Q: What does DFT (PBEsol) give for Sr4Se3 in #12?
A: The electronic density of states near the Fermi level (within about 0.4 eV) is 0.293 states/eV per atom.

Q: What does HSE06 hybrid DFT give for bcc Ta?
A: The electronic density of states near the Fermi level (within about 0.4 eV) is 1.083 states/eV per atom.

Q: What does HSE06 hybrid DFT give for Au3Pd13 in #38?
A: The electronic density of states near the Fermi level (within about 0.4 eV) is 1.026 states/eV per atom.

Task: estimate the r2SCAN meta-GGA result for a neutral Ti antisite on the Hf site (Ti_Hf) in Al2TiHf in #123 (32-atom cell).
Answer: electronic density of states near the Fermi level (within about 0.4 eV) 0.744 states/eV per atom

Q: What does mTASK give for a neutral Pd antisite on the Ir site (Pd_Ir) in Ni2PdIrSi2 in #99 (24-atom cell)?
A: The electronic density of states near the Fermi level (within about 0.4 eV) is 0.274 states/eV per atom.

Task: estimate the DFT (PBEsol) result for Zr-site vanadium in TaZrC2 in #166 (1 in 8).
Answer: electronic density of states near the Fermi level (within about 0.4 eV) 0.308 states/eV per atom

Q: What does DFT (PBEsol) give for a Co substitutional (Co_Ir) in Ir (6.25% Co) (remark: doubtful: the k-mesh, or the interpolation on it, may be too coarse)?
A: The electronic density of states near the Fermi level (within about 0.4 eV) is 0.975 states/eV per atom.

Task: estimate the r²SCAN+rVV10 result for vanadium-site Zr (Zr_V) in CV2 in #164 (1 in 18).
Answer: electronic density of states near the Fermi level (within about 0.4 eV) 0.567 states/eV per atom

Task: estimate the optB86b-vdW result for In4Ni2LuY in #38.
Answer: electronic density of states near the Fermi level (within about 0.4 eV) 0.465 states/eV per atom

Q: What does HSE06 hybrid DFT give for Mo-site As (As_Mo) (site 1 of 2) in MoN in #194 (1 in 16)?
A: The electronic density of states near the Fermi level (within about 0.4 eV) is 0.279 states/eV per atom.

Q: What does MS0 give for a neutral Ti vacancy (V_Ti) (next to 3 N) in GaTi3CN in #164 (48-atom cell)?
A: The electronic density of states near the Fermi level (within about 0.4 eV) is 0.343 states/eV per atom.

Q: What does DFT (PBEsol) give for Ta-site W (W_Ta) (next to 12 Pd) in Au2Pd7Ta3 in #139 (1 in 6)?
A: The electronic density of states near the Fermi level (within about 0.4 eV) is 0.533 states/eV per atom.